Calculated properties

Task: estimate the DFT (r2SCAN) result for Ba₆Rh₂Ag in C2/m, monoclinic.
Answer: ρ 4.61 g/cc, formation energy with respect to competing phases 12 meV atom⁻¹, crystal binding energy relative to isolated atoms 3.11 eV/atom and density of states at the Fermi energy 0.52 per eV per atom

Task: estimate the DFT (r2SCAN) result for ZrMnPt₆ in P4/mmm, tetragonal.
Answer: ρ 17.47 g/cc, formation energy with respect to competing phases -5 meV atom⁻¹, crystal binding energy relative to isolated atoms 6.20 eV/atom and density of states at the Fermi energy 0.68 per eV per atom

Task: estimate the DFT (r2SCAN) result for Sr6RhPt in P-31c.
Answer: ρ 4.10 g/cc, formation energy with respect to competing phases 1 meV atom⁻¹, crystal binding energy relative to isolated atoms 3.11 eV/atom and density of states at the Fermi energy 0.59 per eV per atom

Task: estimate the DFT (r2SCAN) result for Cs₂Hf(BO₃)₂ in R3̄m, rhombohedral.
Answer: ρ 5.32 g/cc, formation energy with respect to competing phases -9 meV atom⁻¹ and crystal binding energy relative to isolated atoms 6.19 eV/atom

Q: What does DFT (r2SCAN) give for BaAgGa in P2₁3, cubic?
A: The ρ is 6.01 g/cc, the formation energy with respect to competing phases is 47 meV atom⁻¹, the crystal binding energy relative to isolated atoms is 2.97 eV/atom and the density of states at the Fermi energy is 0.24 per eV per atom.

Q: What does DFT (r2SCAN) give for Ag2MgGeSe4 in I-4?
A: The ρ is 5.06 g/cc, the formation energy with respect to competing phases is 10 meV atom⁻¹ and the crystal binding energy relative to isolated atoms is 3.23 eV/atom.

Q: What does DFT (r2SCAN) give for Li₄FeSbTe₂O₁₂ in P1, triclinic?
A: The ρ is 5.39 g/cc, the formation energy with respect to competing phases is 23 meV atom⁻¹ and the crystal binding energy relative to isolated atoms is 4.24 eV/atom.

Q: What does DFT (r2SCAN) give for Dy3Sc2S7 in C2/m?
A: The ρ is 5.25 g/cc, the formation energy with respect to competing phases is 7 meV atom⁻¹ and the density of states at the Fermi energy is 0.11 per eV per atom.

Q: What does DFT (r2SCAN) give for Li₂Cu₇Ga₃ in I4/mmm, tetragonal?
A: The ρ is 7.55 g/cc, the formation energy with respect to competing phases is 9 meV atom⁻¹, the crystal binding energy relative to isolated atoms is 3.40 eV/atom and the density of states at the Fermi energy is 0.26 per eV per atom.

Task: estimate the DFT (r2SCAN) result for Y₃Mg₂Os in P4/mmm, tetragonal.
Answer: ρ 5.52 g/cc, formation energy with respect to competing phases 18 meV atom⁻¹, crystal binding energy relative to isolated atoms 4.15 eV/atom and density of states at the Fermi energy 0.46 per eV per atom

Q: What does r²SCAN+rVV10 give for NaNdBr₄ in P1̄, triclinic?
A: The ρ is 4.45 g/cc and the formation energy with respect to competing phases is 30 meV atom⁻¹.

Q: What does DFT (r2SCAN) give for Zr₂Fe₃Ir in R3̄m, rhombohedral?
A: The ρ is 9.67 g/cc, the formation energy with respect to competing phases is -3 meV atom⁻¹, the crystal binding energy relative to isolated atoms is 5.85 eV/atom and the density of states at the Fermi energy is 0.68 per eV per atom.